Computed values

| compound | space group | case | theory | result |
|---|---|---|---|---|
| orthorhombic CaZrO3 | - | - | HSE06 | computed band gap 5.68 eV |
| Sr4AuCd3 | P4/mmm | - | r2SCAN | net magnetic moment 0.00 μB/atom |
| L11 NiCu | R-3m | (02-21) surface | r2SCAN | work function 4.69 eV |
| orthorhombic Tm6Fe2Tl | Immm, no. 71 | - | r2SCAN | volume 24.6 Å³/atom |
| monoclinic Cu2MgIn2S5 | Cm, no. 8 | - | r2SCAN | density 4.18 g/cm³; energy above competing phases 23 meV/atom; cohesive energy 3.73 eV/atom |
| monoclinic Ag8Ga7BO16 | C2/m, no. 12 | - | r2SCANh | net magnetic moment 0.00 μB/atom |
| tetragonal Pb2Cu4CdZnS8 | P-42m, no. 111 | - | r2SCAN | formation energy -0.45 eV/atom |
| rhombohedral Gd2Zn17 (10-11) surface | R-3m, no. 166 | - | r2SCAN | surface energy 1.27 J/m2 |